Computed values

Compound; Case; Theory; Sn–F bond distance [Å]; Shortest Sn–O(hydroxo) bond distance [Å]; Maximum Sn–O bond length to a hydroxide ligand [Å]
aqueous [SnF(OH)5]²⁻; octahedral, singlet; B3LYP-D4/C-PCM with no outer waters; 2.076; 2.073; 2.087